{"formula": "lanthanum yttrium aluminum oxide LaYAl2O6", "sg": "R32, #155", "xc": "DFT-PBEsol", "remark": "doubtful", "harmonic average of the effective mass of holes over crystal directions [m_e]": 0.988}